Calculated properties

| Compound | Case | Method | Remark | Result |
|---|---|---|---|---|
| clean TiN(100) | reaction Mo(CO)6 → Mo(CO)5* + CO* at a full inhibitor layer of butyltrihydroxysilane (bound by Si(nBu)(OH)3 → SiC4H11O3* + ½ H2; 5.6 per nm²), in-plane cell area 1.78 nm², pressure of the gas 10 Pa | transition-state theory on optB88-vdW//r2SCAN+rVV10 | not checked against measurements; a structure isn't fully relaxed; a surface atom is drawn up, over an unknown barrier; from a constrained structure, not a true saddle; its electronic state is in doubt; with estimated vibrations | log10 of the rate constant from the adsorbed state in s⁻¹ at 250 °C -84.1 |
| F-terminated amorphous HfO2 (6.7 F nm⁻²) | reaction MoO2Cl2 → MoO2Cl* + Cl* at a full inhibitor layer of butanethiol (bound by BuSH + F* → C4H9S* + HF; 4.2 per nm²), simulation cell cross-section 1.19 nm² | rev-vdW-DF2//r2SCAN+rVV10 | not checked against measurements; one patch of a glass that a learned potential made; other bonds change too; the slab has a lower form | ΔE_r for forming the adsorbed products from the non-interacting reactants 0.02 eV |
| bare ruthenium(0001) | reaction Hf(NMe2)4 → Hf(NMe2)3* + NMe2* (Hf(NMe2)4 = tetrakis(dimethylamido)hafnium) at a full inhibitor layer of 1,2-ethanedithiol (bound by ethanedithiol → C2H5S2* + ½ H2; 3.2 per nm²), less one molecule per cell,, simulation cell cross-section 1.57 nm² | optB88-vdW//r2SCAN+rVV10 | not checked against measurements; the inhibitors move aside, over an unknown barrier | ΔE_r for forming the adsorbed products from the non-interacting reactants -0.60 eV |
| low-cristobalite SiO2(101) carrying 4.9 surface-bound Cl per nm² | tetrakis(ethylmethylamido)hafnium adsorbed, simulation cell cross-section 1.63 nm² | transition-state theory on rev-vdW-DF2//r2SCAN+rVV10 | not checked against measurements | log10 of the molecular desorption rate constant in s⁻¹ at 150 °C 12.9 |
| bare W(110) | bis(ethylcyclopentadienyl)ruthenium adsorbed on a full inhibitor layer of butanethiol (bound by BuSH → C4H9S* + ½ H2; 6.1 per nm²), less one molecule per cell,, 1.48 nm² cell | transition-state theory on r2SCAN+rVV10 | not checked against measurements; the reference layer relaxed to a lower form; with estimated vibrations | log10 of the molecular desorption rate constant in s⁻¹ at 150 °C 12.5 |